Calculated properties

| compound | symmetry | system | functional | remark | isotropic part of the ¹³⁹La hyperfine tensor [MHz] | anisotropic HF constant b of ¹³⁹La (defined by A∥ = a + 2b) [MHz] |
|---|---|---|---|---|---|---|
| hexagonal lanthanum sesquioxide | P-3m1 | F-Si pair (F_O–Si_La), charge +1, spin 1/2, on the O site with 6 La at a mean 2.73 Å, about C1 symmetry, nucleus: La with 6 O at 2.33 to 2.83 Å and 1 F at 2.73 Å, with the most spin | r2SCAN on HSE06 geometries | hardly checked against measurements for such a metal; this charge is never the stable one; the cell is far too small for this state; the orbital term is left out, and may be large; the isotropic part lacks core polarization | 75.8 | 11.0 |